Simulation summary

* w-AlN, $\mathrm{Sb_{N}}$, μ$_{tot}$(q = +3) = 3 μB, μ$_{tot}$(q = +2) = 2 μB: r²SCAN (remark: the spin is unsure; such barriers missed their lab check, and real ones can be far lower) classical hole capture barrier at charge +2 from the configuration coordinate diagram 0.02 eV, Marcus hole-capture barrier, q = +2 0.02 eV
* the gas-phase protolysis Ta(CH3)(NH2)2Cl2 + NH3 → Ta(NH2)3Cl2 + CH4: CCSD(T)//ωB97X-D3(BJ) (remark: the same calculation in ωB97M-V missed its lab check on activation energies; its basis overbinds saddles with such heavy atoms, so the barrier is probably too low) ΔH‡(298 K) relative to separated reactants on the singlet surface 36.8 kJ/mol
* hafnon (HfSiO$_{4}$), nearest-neighbor $\mathrm{F_{O}}$–$\mathrm{P_{Si}}$ pair, most stable geometry for each charge state: HSE (remark: the pair may not be bound; not checked against measurements) ΔV$_{rel}$ (q = +2, E$_{F}$ = E$_{V}$) 1.5 Å^3, trace of the relaxation volume tensor for q = +2, E$_{F}$ at the CBM 9.4 Å^3, slope of defect formation energy vs. (001) biaxial tensile strain, charge state +2, Fermi level at VBM -43 meV/%, lowest slope of formation energy vs. tensile strain among defect orientations, uniaxial stress along [100], charge +2, Fermi level at the valence band maximum -50 meV/%, upper limit over orientations of the formation energy vs. tensile strain slope, uniaxial stress along [100], charge +2, Fermi energy at the valence band edge 10 meV/%
* amorphous In-Ga-Zn oxide (In:Ga:Zn = 2:3:1), O atom (bonded to 1 In and 2 Ga; 2.71 Å from the defect) at interstitial H (charge +1; as a hydroxyl; nearest metals Ga at 2.5 Å, In at 2.6 Å, Ga at 2.7 Å, In at 2.9 Å and Ga at 2.9 Å): r²SCAN (remark: not checked against measurements; a learned potential made the glass; without the cell's charged background, about 0.2 eV higher per unit of positive charge; with the core hole its sign may differ) O 1s binding energy shift without final-state effects, relative to the O average in the defect-free film -0.65 eV, O 1s binding energy shift without final-state effects, relative to the same atom in the absence of the defect -0.11 eV
* amorphous In-Ga-Zn oxide (In:Ga:Zn = 3:2:1), O atom (bonded to 3 In; 3.84 Å from the defect) at interstitial H (charge -1; as H on metal; nearest metals In at 1.8 Å, In at 1.9 Å, In at 2.7 Å, In at 3.0 Å and Zn at 3.2 Å): HSE06 on r2SCAN geometries (remark: such values missed their lab check; a learned potential made the glass; usually not the lowest form at this charge) ¹⁷O quadrupolar coupling constant C_Q 6.12 MHz
* bare Ga$_{2}$O$_{3}$(010) in its β phase, ordered monolayer of the carboxylic acid C5H10O2 (R-COOH → RCOO* + H*, R = butyl, H* on a surface anion), coverage 1.46 molecules nm⁻², 1 per surface cell: rev-vdW-DF2 (remark: this kind of calculation missed its lab check; such changes were mostly too negative) WF shift vs. uncoated substrate (flat-band vacuum-level step) -1.38 eV
* rutile GeO$_{2}$ in P4$_{2}$/mnm, $\mathrm{Ni_{Ge}}$: r2SCAN with HSE06 band edges (remark: less sure for a partly filled d or f shell; the host's gap may be too narrow; this method missed its lab check) (0/−1) charge transition level above the VBM 1.90 eV, (0/−1) charge transition level below the CBM 1.86 eV, (−1/−2) charge transition level above the VBM 2.78 eV, (−1/−2) charge transition level below the CBM 0.97 eV
* fluorinated monoclinic HfO2(-111), with 18.3 F per nm², reaction Hf(hfac)3* + F* → Hf vacancy + HfF(hfac)3(g) at a top Hf atom (originally bonded to 6 F; already out on the surface, 6.3 Å from its lattice site), in a rebuilt form of the surface, 1.31 nm² cell: ωB97M-V//r2SCAN+rVV10 (remark: not checked against measurements; crowded by its periodic images; the surface has many rebuilt forms, and lower ones may exist; the surface is metastable, as it has a lower form) ΔE$_{des}$ of the etch product 3.16 eV